Computed values

[r2SCAN] RbAg7Al7MoF32 [P1]: calculated bandgap energy = 1.40 eV
[HSE06+D3] (NO₂)₈Ag(PF₆)₇F₆ [Cmmm]: mean atomic volume = 12.6 Å3/atom
[the study of adsorption in HSE06+D4 (starting from r²SCAN's structures)] YBiTeO₆(010) surface [P2₁2₁2₁], slab: large: adsorption energy E_ads of OH calculated using HSE06 with the D4 dispersion correction = 2.06 eV
[r2SCAN] strontium orthogermanate [Fd-3m]: density = 4.97 g/cm3, E_compound − E_competing phases = 262 meV per atom, cohesive energy (E_coh) = 5.17 eV/atom
[r2SCAN] V2GaC [P63/mmc], (10-10) surface: surface formation energy = 2.09 J/m^2
[r2SCAN] chalcopyrite copper thiogallate(102) surface: surface formation energy = 0.61 J/m^2
[r2SCAN] AgCu₃Al₄O₈ [R-3m]: density = 5.45 g/cm3, E_compound − E_competing phases = 26 meV per atom, cohesive energy (E_coh) = 5.48 eV/atom
[HSE06] Ba₂PbTiO₆ [Fm-3m]: calculated bandgap energy = 2.95 eV
[r2SCAN] Ti7Al13 [P4/mmm], no spin: mean atomic volume = 15.7 Å3/atom
[r2SCAN] wolframite-type MgMoO4 [P2/c]: electron self-trapping energy = 0.29 eV, separation between the self-trapped electron level and the bottom of the conduction band = 0.97 eV
[r2SCAN] La₂NiGa₂(110) surface [Cmcm], no spin: surface formation energy = 1.08 J/m^2
[r2SCAN] ThFe5 [P6/mmm]: net spin moment = 1.93 μ_B/atom
[r²SCAN+rVV10] LaVO4 [I41/a], (001) surface: ionisation energy = 7.07 eV
[r2SCAN] Hf₂Pd₄Pt₉ [P6₃/mcm]: formation energy = -0.59 eV/atom
[r2SCAN] NaCaAu2As2 [P-3m1], neutral Ca vacancy: net moment change per monovacancy (ΔM_vac) = 0.00 μB
[r2SCAN] silver metaantimonate(010) surface [Cmcm]: surface formation energy = 0.69 J/m^2